Calculated properties

- Ti4GeSi (P4/mcc): r²SCAN real part of the dielectric function at 633 nm 1.5, imaginary dielectric function ε_2(633 nm) 21
- Ag₉Al₂Sn (P4/mmm): r²SCAN atomic volume 17.4 A^3/atom
- LaRh₂PtB (P4/mmm): r²SCAN DOS at E_F with SOC 0.13 per eV per atom, E_coh with spin-orbit coupling 5.93 eV atom⁻¹
- RbHgPaCl6 (P-31c): r2SCAN+rVV10 EFG V_zz (Rb) 2.00 ×10²¹ V/m², EFG asymmetry (Rb) 0.00, magnitude of the Rb quadrupole coupling constant 6.44 MHz, frequency of the uppermost Rb NQR line 3.22 MHz, EFG V_zz (Pa) 7.07 ×10²¹ V/m², EFG asymmetry (Pa) 0.00